DFT results

formula & symmetry & theory & result \\
\hline
RhAl6Si2 & P-62m & r2SCAN & bare Drude plasma energy 5.32 eV; minimum Drude plasma frequency over polarization directions 4.21 eV; lowest-energy plasmon 17.75 eV; solar absorptivity of the opaque material 36 %; luminous transmittance T_lum for a 10 nm thin film 8 %; width of the energy range where the principal components of Re ε differ in sign 0.00 eV \\
orthorhombic radium strontium lead oxide (RaSrPb2O6) & Pmc21 & r2SCAN with spin–orbit coupling & valence-band spin splitting 14 meV; conduction-electron spin splitting 2 meV; linear spin-splitting coefficient of the conduction band 0.11 eV Å \\
monoclinic sodium chromium plutonium selenide (Na3CrPu2Se6) & C2/m & r2SCAN & Se 4p-band center vs. VBM (occupied states) -2.79 eV \\
MnInWO6 & P42nm & r2SCAN+U & number of 3d electrons per manganese atom in filled states 4.9; Mn 3d-band center vs. VBM (occupied states) -3.97 eV; number of 5s electrons per indium atom in filled states 0.5; In 5s-band center vs. VBM (occupied states) -6.47 eV; number of 5p electrons per indium atom in filled states 0.6; In 5p-band center vs. VBM (occupied states) -4.93 eV \\
monoclinic niobium chloride (NbCl4) & C2/m & r2SCAN+rVV10 & elastic constant C44 7.8 GPa; elastic constant C55 5.0 GPa; elastic constant C66 8.1 GPa; elastic constant C15 -2.6 GPa; elastic constant C25 1.1 GPa; elastic constant C35 0.4 GPa \\
trigonal Sc3SI4Br3 & P3m1 & r2SCAN+rVV10 & average volume of scandium atoms by Bader partitioning 10.8 Å³; average volume of sulfur atoms by Bader partitioning 33.4 Å³; average volume of iodine atoms by Bader partitioning 44.3 Å³; average volume of bromine atoms by Bader partitioning 38.0 Å³ \\
cubic TiFeZn4 intermetallic & F-43m & r2SCAN & wavelength of the reflectance dip 410 nm; dip reflectivity R_dip 39 % \\
rhombohedral Sc2MgAu4Zn intermetallic & R-3m & r2SCAN & mean atomic volume 18 Å³/atom \\